According to DFT-r2SCAN, a (100)-oriented surface of CdBiS₂Br (No. 12) (6.6 Å thick) has an EA of 4.1 eV.
According to optB88-vdW, Bi substituting for Mg in MgIn2HfO6 (P-3m1) (1 in 4) (remark: doubtful: it includes the strain energy of another functional's geometry) has a substitutional energy of 2.9 eV.
At the DFT-PBEsol level, Fe2Ni (P-3m1) shows a magnetization M of 1.9 μB per atom.
According to DFT-PBEsol, HfTlAlBi₂ (No. 115) has a DOS near EF (about ±0.4 eV) of 0.641 states/eV per atom.
At the PBE0@PBE level, a (100)-oriented surface of InAl₂P₂As (No. 44) (8.0 Å thick) shows a calculated smallest valence-to-conduction band gap at the same k-point of 2.971 eV.
At the SevenNet-l3i5 (machine-learned potential) level, an In atom occupying a Cd lattice site (next to 1 S and 3 Se) in HgCd₂S₂Se (No. 156) (1-in-8 replacement) shows a substitutional energy of 0.0 eV.
According to DFT-PBEsol, Ga₂AlP₂As (No. 8) has a calculated widest band gap in the vicinity of the Fermi level of 1.354 eV and a calculated gap between the highest occupied and lowest unoccupied levels of 1.354 eV.
According to DFT-r2SCAN, a (112̄0)-oriented surface of Cd₅S₄Se (No. 160) (8.3 Å thick) (remark: doubtful: it includes the strain energy of another functional's geometry) has a surface energy of 0.4 J/m².
According to DFT (LDA), a sheet of Cr2Cl3Br3 has a directionally averaged hole effective mass (harmonic mean) of 3.070 mₑ and a maximum site-projected spin moment of 3.117 μB.
At the DFT (LDA) level, the (001) surface of rock-salt VC (Fm-3m) (4.1 Å film) shows a calculated VBM–CBM gap of 0.0 eV. When bulk VC (NaCl type, Fm-3m) is measured, the band gap is 0 eV (a metal, no gap).
At the DFT-r2SCAN level, the (100) surface of OsSb2 (Pnnm) (14.9 Å film) shows an E_vac − EF of 4.6 eV.
At the DFT (LDA) level, Ti₃Co₃GeSi₂ (No. 189) shows a lattice parameter a of 5.917 Å and a c-axis length of 3.704 Å.
According to DFT-PBEsol, a (100) film of BaZn₂Sn₂ (about 7 Å thick, with sodium in place of the outermost barium) has an E_vac − EF of 4.2 eV.
According to HSE06@PBE, a (100)-oriented surface of InGaS₂ (No. 31) (7.5 Å thick) has an EA of 4.3 eV.
According to HSEsol, a (110)-oriented surface of HgTe (No. 216) (11.8 Å thick) has an EA of 4.6 eV. In experiments on HgTe (F-43m), the electron affinity is 5.5 eV.
According to PET-OMat-S (machine-learned potential), Li₉Al₄ (No. 2) has a ΔEf of -0.2 eV atom⁻¹.
According to PBE+D3(BJ), a sheet of Fe₂STe (No. 11) (1L) (remark: doubtful) has an E_vac − EF of 4.5 eV.
At the DFT-PBEsol level, CuPt-ordered GaAlAs₂ (No. 160) shows a lattice parameter a of 4.011 Å, a c-axis length of 19.65 Å, a density ρ of 4.486 g/cm^3, a mean nearest-neighbor separation of 2.455 Å and an average distance between As and its 4 nearest neighbours of 2.456 Å.
According to DFT-PBE, CdInAlO4 (Imma) has a cell volume per atom of 13 Å^3/atom.
According to DFT-r2SCAN, Li₂F (No. 164) has a DOS near EF (about ±0.2 eV) of 0.126 states/eV per atom.
At the PET-OMat-S (machine-learned potential) level, Sc2AlInN4 (Cm) shows a shear modulus (VRH average) of 119.2 GPa, a VRH-averaged elastic modulus E of 296.2 GPa, a maximum zone-centre phonon frequency ω_max of the modelled cell of 626.5 cm⁻¹, a Sc₃InN₄–Al₃InN₄ mixing energy (C2/m endmembers as reference) of 44.70 meV per atom, a Poisson's ratio (Voigt–Reuss–Hill average) of 0.243 and a polycrystalline longitudinal sound velocity of 8.098 km s⁻¹.
According to DFT-PBE, a Si atom occupying an As lattice site (5-fold site) in HfZrAs₃Se (No. 35) (1 in every 12, with +3% equibiaxial strain parallel to (110) in the ordered crystal's frame) has a DOS near EF (about ±0.4 eV) of 0.247 states/eV per atom.
According to DFT (LDA), a sheet of 1T-HfSe₂ (N = 4 layers) has an EA of 5.4 eV.
According to DFT-PBE, a neutral Mo vacancy (site 1 of 2) in RuMo3Si8 (Cmmm) (24-atom cell) has a DOS near EF (about ±0.4 eV) of 0.368 states/eV per atom.